Cs4RhO5 (No. 11) by r2SCAN => net magnetic moment μ 0.10 μB/atom
yttrium dichloride (No. 160) by r2SCAN+D4 (remark: the magnetic order is undecided) => net magnetic moment μ 0.33 μB/atom
Sc4V23CuGe24 (No. 5) by r2SCAN => net magnetic moment μ 0.01 μB/atom
La2Rh3Cu (No. 166) by r2SCAN => net magnetic moment μ 0.00 μB/atom
Bi2GeSe4 (No. 160) by r2SCAN+D4 => net magnetic moment μ 0.00 μB/atom
SrHfP2 (No. 166) by HSE06 => net magnetic moment μ 0.00 μB/atom
In4BiAs3 (No. 215) by r2SCAN+rVV10 => net magnetic moment μ 0.00 μB/atom
Ti5MnCo6 (No. 71) by r2SCAN => net magnetic moment μ 0.72 μB/atom